Simulation summary

AgNaO₃Sn (C2/m, no. 12), temperature: 300 by Boltzmann equation in PET-MAD, on a structure that the potential relaxed and DFT didn't -> off-diagonal share of the lattice thermal conductivity at 300 K in an MLIP-based BTE calculation 16 %, fraction of the scattering of heat-carrying phonons arising from four-phonon (4ph) processes at 300 K in a Boltzmann transport calculation with a machine learning interatomic potential (MLIP) 14 %, phonon mean free path at which the normalized cumulative κL reaches 0.5 (BTE with an MLFF, T = 300 K) 6.9 nm
H₆IrLiMg (F4̄3m, no. 216) by DFT (r2SCAN) -> calculated electronic band gap 3.88 eV
Ca2Pd2Cu (Immm) by DFT (r2SCAN) -> ΔHf -0.57 eV/atom
C₂PWZr₂ (R3m, no. 160) by DFT (r2SCAN) -> total magnetic moment per atom 0.00 μB/atom
NbO₅V (P4, no. 75) by G0W0 with spin-orbit coupling -> calculated electronic band gap 3.54 eV
TlReO4 (P213) by DFT (r2SCAN) -> ΔHf -1.64 eV/atom
ClO₃ScSr₂ (P4/nmm, no. 129) by r2SCAN+rVV10 -> total magnetic moment per atom 0.00 μB/atom
strontium tellurite (P1, no. 1), wavelength: 1064 by at 1064 nm, r2SCAN carried to HSE06's gap by Miller's rule -> largest effective NLO coefficient among phase-matching directions at 1064 nm 1.13 pm/V, phase-matched figure of merit d_eff²/n³ at 1064 nm 0.21 pm²/V², d_powder(1064 nm) 2.34 pm/V, maximum SHG coefficient d for parallel pump and harmonic polarizations at 1064 nm 3.75 pm/V